DFT results

| Compound | Case | Functional | Remark | O K-edge XANES peak energy (peak 5 of 5) [eV] |
|---|---|---|---|---|
| amorphous In-Ga-Zn oxide (In:Ga:Zn = 2:1:1) | O atom (neighbours Ga at 1.82 Å (which has 4 O), In at 2.13 Å (5 O), Zn at 2.21 Å (5 O), In at 2.45 Å (6 O)), defect-free, quenched sample 5, 1 eV broadening, energy scale calibrated to ZnO's measured peak | LAK with a full core hole on r²SCAN geometries | such values missed their lab check; a learned potential made the glass | 543.1 |
| a-InGaZnO (In:Ga:Zn = 2:3:1) | O atom (neighbours In at 2.09 Å (which has 5 O), In at 2.09 Å (5 O), Ga at 2.09 Å (6 O)), undefected host, quenched structure no. 4, broadening width 1 eV, energies corrected to reproduce the experimental peak in ZnO | r²SCAN with a full core hole | such values missed their lab check; a learned potential made the glass | 545.5 |